First-principles data

Q: What does rev-vdW-DF2//r²SCAN+rVV10 give for the reaction 1/2 H2(g) → H(surface) on H/AlN(10-10) with 19.4 H atoms nm⁻² adsorbed on the originally clean surface (surface area of 0.93 nm² per cell) (remark: not checked against measurements; a rebuilt layer, which a real surface needn't reach)?
A: The mean reaction energy (from zero up to this coverage) is -0.35 eV and the mean reaction energy (from 13.0 per nm² up to this coverage) is 0.50 eV.

Q: What does RPBE//r²SCAN+rVV10 give for the reaction OH(surface) + 1/2 Br2(g) → Br(surface) + 1/2 O2(g) + 1/2 H2(g) on hydroxylated monoclinic HfO2 (001) slab, 7.6 bridging OH per nm², 3.8 OH per nm² replaced by Br (surface area of 1.05 nm² per cell) (remark: not checked against measurements)?
A: The mean reaction energy (from zero up to this coverage) is 1.86 eV.